Simulation summary

r2SCAN+rVV10 run on Ge7 Si5 (#1), point defect Bi_Ge (next to 3 Ge and 1 Si), 1 in 21 (remark: doubtful: it includes the strain energy of another functional's geometry) finished: substitution energy E_sub = 1.63 eV
PET-OMat-S (machine-learned potential) run on ordered Mg0.8Zn0.2O (#71), point defect In_Zn, 1 in 5 finished: substitution energy E_sub = 1.96 eV
PET-OMat-S (machine-learned potential) run on O5 P1 Ta1 (#15), point defect As_P, 1 in 4 finished: substitution energy E_sub = 4.07 eV
r2SCAN+rVV10 run on alpha-SnO (P4/nmm), P substituting for O, 1 in 16 finished: substitution energy E_sub = 5.20 eV
MACE-MPA-0 (machine-learned potential) run on Hg₃Zn₃Se₃Te₂S (P31m), B replacing Zn, 1 out of 9 finished: substitution energy E_sub = 2.65 eV
MACE-MPA-0+D3(BJ) (machine-learned potential) run on Pt1 S2 Se2 Sn1 (#156), vanadium-for-Sn substitution, 1 in 4 finished: substitution energy E_sub = -0.57 eV
MACE-MPA-0 (machine-learned potential) run on ordered Ga0.5Al0.5P (#156), point defect O_P (next to 3 Al and 1 Ga), 1 in 18 finished: substitution energy E_sub = -2.25 eV
PBE run on Al4 N6 Sc1 Y1 (#8), point defect S_N (next to 3 Al and 1 Sc), 1 in 18 finished: substitution energy E_sub = 2.33 eV